DFT results

P-type transport in Ag2HgGeTe2S2 in Fmm2 was studied in r²SCAN with spin–orbit coupling (remark: The undoped crystal's own electrons and holes change the coefficient by 10 μV/K or more up to 10¹⁹ per cm³ at 300 K, up to 10²⁰ at 600 K and up to 10²⁰ at 900 K, and the second set's often at heavier doping and lower temperature too. Those values, of which some even have their sign reversed, hang on the overlap, and on giving electrons and holes the same relaxation time. r2SCAN can close a real gap. HSE06 gives these bands a gap of 0.43 eV), where its 600 K Seebeck coefficient when doped to 1e+18 carriers per cubic centimeter equals -34 uV/K, its 600 K Seebeck coefficient when doped to 1e+19 carriers per cubic centimeter equals 22 uV/K, its 600 K Seebeck coefficient when doped to 1e+20 carriers per cubic centimeter equals 214 uV/K and its 600 K Seebeck coefficient when doped to 1e+21 carriers per cubic centimeter equals 95 uV/K.
AuCrSnSe3 in Cmcm was studied in r2SCAN meta-GGA, where its root-mean-square displacement of Au along one axis at 298 K equals 0.127 Å, its root-mean-square displacement of Cr along one axis at 298 K equals 0.099 Å, its root-mean-square displacement of Sn along one axis at 298 K equals 0.127 Å and its root-mean-square displacement of Se along one axis at 298 K equals 0.101 Å.
Fe2MoO4 in C2/m was studied in r²SCAN+U and HSE06, where its ωLO,max equals 676 cm⁻¹.
Holes in BaSb2 in P21/m was studied in r²SCAN with spin–orbit coupling (remark: The undoped crystal's own electrons and holes change the coefficient by 10 μV/K or more up to 10²⁰ per cm³ at 300 K, up to 10²⁰ at 600 K and up to 10²⁰ at 900 K, and the second set's often at heavier doping and lower temperature too. Those values, of which some even have their sign reversed, hang on the overlap, and on giving electrons and holes the same relaxation time. r2SCAN can close a real gap. HSE06 gives these bands no gap), where its 900 K Seebeck coefficient when doped to 1e+18 carriers per cubic centimeter equals -30 uV/K, its 900 K Seebeck coefficient when doped to 1e+19 carriers per cubic centimeter equals -27 uV/K, its 900 K Seebeck coefficient when doped to 1e+20 carriers per cubic centimeter equals 3 uV/K and its 900 K Seebeck coefficient when doped to 1e+21 carriers per cubic centimeter equals 41 uV/K.
Within r²SCAN+rVV10, MgZnSe2 in Pmn21 is found to have a lattice vibrational free energy at 50 K of 32 meV per atom, a lattice vibrational free energy at 100 K of 27 meV per atom, a lattice vibrational free energy at 200 K of 7 meV per atom, a lattice vibrational free energy at 298 K of -23 meV per atom, a lattice vibrational free energy at 600 K of -160 meV per atom and a lattice vibrational free energy at 1000 K of -400 meV per atom.
AgIn2F7 in R-3m was studied in r2SCAN meta-GGA, where its ωLO,max equals 619 cm⁻¹.
When NbSe2 (P63/mmc) is measured, the bulk modulus is 41 GPa. 3R-NbSe2 in R3m was studied in r²SCAN+rVV10, where its pressure shift rate of the highest-frequency vibrational mode equals 1.2 cm-1/GPa, its Grueneisen coefficient of the highest-lying vibrational mode equals 0.14, its smallest Gruneisen parameter of phonon modes at 50 cm-1 and above equals 0.14 and its bulk modulus of elasticity equals 35 GPa.
Ba2CoGe2O7 in P-421m was studied in r²SCAN+U, where its root-mean-square displacement of barium along the c axis at 298 K equals 0.092 Å, its Ba RMS displacement ⊥ c at 298 K equals 0.096 Å, its root-mean-square displacement of cobalt along the c axis at 298 K equals 0.096 Å, its Co RMS displacement ⊥ c at 298 K equals 0.082 Å, its root-mean-square displacement of germanium along the c axis at 298 K equals 0.075 Å and its Ge RMS displacement ⊥ c at 298 K equals 0.080 Å.
Within r2SCAN meta-GGA, ScPtP in Pnma is found to have a root-mean-square displacement of Sc along one axis at 298 K of 0.071 Å, a root-mean-square displacement of Pt along one axis at 298 K of 0.086 Å and a root-mean-square displacement of P along one axis at 298 K of 0.073 Å.
Holes in Ba3SrZn2W2O12 in R3m was studied in r²SCAN with spin–orbit coupling, where its 300 K Seebeck coefficient when doped to 1e+18 carriers per cubic centimeter equals 704 uV/K, its 300 K Seebeck coefficient when doped to 1e+19 carriers per cubic centimeter equals 506 uV/K, its 300 K Seebeck coefficient when doped to 1e+20 carriers per cubic centimeter equals 314 uV/K and its 300 K Seebeck coefficient when doped to 1e+21 carriers per cubic centimeter equals 138 uV/K.
WO3 in P212121 was studied in r2SCAN meta-GGA (remark: signs depend on the cell's orientation), where its EO coefficient r63 equals 0.46 pm/V, its EO coefficient r41 equals -0.21 pm/V and its EO coefficient r52 equals 0.05 pm/V.
Nb5Sb4 in I4/m was studied in r2SCAN meta-GGA, where its ρ (I ∥ a) at 300 K equals 62 micro-ohm cm and its resistivity ρc at T = 300 K equals 42 micro-ohm cm.